Formula  Symmetry  System  Theory  Remark  Result
SiGe (F-43m) with In on 3.12% of the Ge sites (7.3×10²⁰ cm⁻³)  -  ordered alloy, periodic array of neutral dopants, at the undoped r2SCAN lattice, no spin-orbit coupling  LAK on r2SCAN geometries  not checked against measurements  change in VBM energy due to doping, with the host atom cores as reference 0.171 eV; remaining spectral weight at the top of the valence band 89 %; fraction of the valence band edge state on indium 6.2 %; change in CBM energy due to doping, with the host atom cores as reference 0.056 eV; retained spectral weight at the conduction band minimum (CBM) 98 %; CBM weight on In 1.1 %
the reaction NH* + O* → OH* + N* on Co(0001)  -  -  rev-vdW-DF2  this method missed its lab check  activation energy relative to the separately adsorbed reactants 1.41 eV
bare GaN(10-10)  -  etch step COF2(g) → COF (on 1 Ga and 1 N) + F (on 1 Ga) (COF2 breaking its C-F bond), 0.99 nm² cell  r2SCAN+rVV10  -  computed thin-slab energy gap before the reaction step, taking surface states into account 1.92 eV; computed HOMO–LUMO gap of the thin slab with the reaction products adsorbed, including surface states 1.76 eV
Mg at the fcc Cu Σ9 (221)[11̄0] symmetric tilt GB  -  substituting for Cu 0.5 Å from the boundary plane, one solute atom per 0.77 nm²  r2SCAN  this method missed its lab check  E_seg relative to a substitutional site in bulk Cu (negative if bound) 0.06 eV
gaseous GeCl2I  -  name: dichloroiodogermyl radical  ωB97X-D3(BJ)  -  zero-point energy correction 0.092 eV
freestanding anatase (I41/amd) TiO₂ (100) slab with 8 cation layers  -  at -2% biaxial strain, bare  one-shot HSE06 on r2SCAN+rVV10 orbitals and geometries  this method missed its lab check; the k-mesh can miss a band edge  ionization energy from the bulk VBM averaged over both surfaces 8.07 eV
monoclinic HfO₂  P2₁/c  Wᵢ defect, charge -3, spin 1/2, about C1 symmetry, nucleus: O with 3 Hf at 2.01 to 2.15 Å, 3.14 Å from the atom with the most spin  PBEsol on HSE06 geometries  this charge is never the stable one  isotropic hyperfine interaction with the oxygen-17 nucleus -16.3 MHz; axial component of the ¹⁷O hyperfine tensor, (A∥ − A_iso)/2 -5.29 MHz; oxygen-17 quadrupole coupling constant (QCC) 0.99 MHz; site spin magnetisation (Voronoi-cell integration) 0.051 electrons
gaseous ZrBr  -  -  ωB97M(2)//PBE0-D3(BJ)  spin-orbit coupling is treated only roughly; a ground state's spin is unsure  quartet → BS doublet spin-state energy ΔE 10.0 kJ/mol
gaseous HfCpCl2⁺  -  singlet, cation of: dichloro(cyclopentadienyl)hafnium  ωB97X-D3(BJ)  -  zero-point energy correction 2.384 eV
H-transfer step from adsorbed CH₃CHCHC to the Ru(0001) surface, CH₃CHCHC* → CH₂CHCHC* + H*  -  -  r2SCAN+rVV10//rev-vdW-DF2  the same calculation in rev-vdW-DF2 missed its lab check  barrier height from the adsorbed reactant to the transition state 0.37 eV
(101)-oriented alpha-cristobalite SiO₂ with 4.9 Q3 Si-OH surface sites per nm²  -  band of the O-H stretch of hydrogen-bonded OH bonded to Si (the lower in wavenumber of 2 such; one mode per cell) at the reacting site after the step Hf-O-H* + SiCl4 → Hf-O-SiCl3* + HCl (earlier: HfCl4 binds at O-H and loses Cl as HCl, then H2O replaces the grafted group's Cl with OH, releasing HCl (three times)), 1.6 nm² cell  r2SCAN+rVV10  such values missed their lab check in r2SCAN+rVV10; the product may have lower forms; rough for a hydrogen-bonded group  anharmonic wavenumber estimated from a Morse potential 3193 cm^-1
aqueous [VOF3(H2O)]⁻  -  distorted trigonal bipyramidal, doublet  ωB97M-V/SMD//B3LYP-D4 with no outer waters  -  net atomic charge of vanadium from intrinsic atomic orbitals 1.51 e; mean IAO charge of the coordinated fluorine atoms -0.67 e; oxo ligand charge (IAO) -0.67 e; intrinsic atomic orbital (IAO) charge of the aqua ligand 0.16 e; most positive IAO partial charge among the hydrogen atoms 0.436 e; spin population ρ_s(V) 1.05
gaseous methoxo(methyl)bis(methylcyclopentadienyl)hafnium (Hf(MeCp)2Me(OMe))  -  C atom (bonded to H, 2 C and Hf; C-C 1.42 Å, C-Hf 2.50 Å; one of 4 alike), isolated molecule  r2SCAN ΔSCF on r2SCAN+rVV10 geometries  its lab check passed, but lacked some of these elements  C 1s binding energy (referenced to the vacuum level, calibrated to one measured line) 289.75 eV; C 1s binding energy shift relative to C bonded to 4 H in gas-phase CH₄ -1.09 eV; C 1s CLS in the initial-state approximation, relative to C bonded to 4 H in an isolated CH₄ molecule 0.64 eV; core-hole screening part of the C 1s CLS relative to C coordinated to 4 H in an isolated CH₄ molecule -1.73 eV
a 2-atom Ir cluster on bare AlN(10-10)  -  lowest form found, unreacted with the surface  HSE06+D3(BJ)//r2SCAN+rVV10  the same calculation in r2SCAN+rVV10 missed its lab check  binding energy per atom relative to isolated adatoms (positive = bound) 0.90 eV; detachment energy of one atom to an isolated adatom 1.79 eV; E_b/n relative to isolated gas-phase atoms (positive = bound) 4.64 eV
the reaction Al(CH3)2* + TaI5* → Al(CH3)2I* + TaI4* on Al-terminated Al3Ta(110)  -  -  harmonic transition-state theory on RPBE//rev-vdW-DF2  further bonds break past the saddle  300 °C reverse rate constant per site at unit coverages, log10(k/s⁻¹) -1.0
InGaZnO4  P2/m  interstitial F next to interstitial H, Ga and Zn ordered in rows, charge 0, atom: O with 1 H at 0.97 Å, 2 Ga at 1.84 to 2.06 Å and 1 F at 2.24 Å, 1.0 Å from the defect  PBEsol ΔSCF on r2SCAN geometries  such values missed their lab check  oxygen 1s core-electron binding energy minus its value at the same site in the defect-free lattice 1.11 eV; O 1s XPS chemical shift vs. the mean of all oxygen sites in the defect-free crystal 1.37 eV
layer of adsorbed SiCl on Mo/Si-terminated tetragonal MoSi₂(110)  -  1.25 nm² cell  RPBE//rev-vdW-DF2  not checked against measurements; at best metastable in rev-vdW-DF2  E_f/adsorbate (mean) at 8.8 per nm², gas references SiH₄, HCl and H₂ -0.64 eV
gaseous Hf(HCOO)F3  -  -  ωB97X-D3(BJ)  -  magnitude of the dipole moment 3.17 D
gas-phase dissociation TaCl4(OPh) → TaCl4 + OPh  -  -  ωB97M-V//ωB97X-D3(BJ)  not checked against measurements  BDE(0 K) 3.16 eV
Si-I  -  (Ge(Si) + Nᵢ) complex, charge 0, spin 1/2, about Cs symmetry, nucleus: Si with 1 N at 1.73 Å and 3 Si at 2.29 to 2.66 Å, with the most spin  PBEsol on HSE06 geometries  the isotropic part lacks core polarization  ²⁹Si isotropic hyperfine coupling constant -109 MHz; anisotropic HF interaction constant b for ²⁹Si (defined by A∥ = a + 2b) -34.8 MHz
In-Ga-Zn oxide (amorphous, 1:3:2 metal atomic ratio)  -  defect-free  LAK ΔSCF on r2SCAN geometries  such values missed their lab check; a learned potential made the glass  change in the mean binding-energy difference O 1s less In 3d (relative to crystalline In2O3, highest of 6 quenched samples) 0.44 eV; 1-sigma scatter of the change in the average XPS binding energy difference O 1s − In 3d (6 quenched samples) 0.13 eV; change in the mean binding-energy difference O 1s less Zn 2p (relative to crystalline ZnO, mean over 6 quenched samples) -0.23 eV; change in the mean binding-energy difference O 1s less Zn 2p (relative to crystalline ZnO, lowest of 6 quenched samples) -0.32 eV; change in the mean binding-energy difference O 1s less Zn 2p (relative to crystalline ZnO, highest of 6 quenched samples) -0.11 eV; 1-sigma scatter of the change in the average XPS binding energy difference O 1s − Zn 2p (6 quenched samples) 0.1 eV
O-covered (10.4 atoms/nm²), Ni/Si-terminated NiSi(111) surface with one Cl adatom added  -  1.16 nm² cell  rev-vdW-DF2  the surface itself rearranges; the layer rearranges into a lower form than its reference; an adsorbed state may be short-lived; the layer has a lower arrangement that the search missed; the search may have missed a lower arrangement of the layer; may include a further rebuilding of the surface  d(Cl_ads–Si_surf), shortest 2.07 angstrom
an adlayer of CH3 on Al-terminated γ-TiAl(110)  -  1.37 nm² cell  rev-vdW-DF2  not checked against measurements; the surface itself rearranges; at best metastable in rev-vdW-DF2  integral adsorption energy per adsorbate at 8.8 nm⁻² (negative if bound) -1.92 eV; integral adsorption energy per adsorbate at 11.7 nm⁻² (negative if bound) -1.81 eV; integral adsorption energy per adsorbate at 14.6 nm⁻² (negative if bound) -1.39 eV
the gas-phase reaction Ir(hfac)(chd) → Ir(chd) + hfac  -  chd: 1,3-cyclohexadiene, hfac: hexafluoroacetylacetonato  a collision-limit estimate on r2SCAN-D4//PBE0-D3(BJ)  not checked against measurements  upper limit of log10 k∞ (k∞ in s⁻¹) at 200 °C -36.7; upper limit of log10 k∞ (k∞ in s⁻¹) at 300 °C -26.4; upper limit of log10 k∞ (k∞ in s⁻¹) at 400 °C -19.2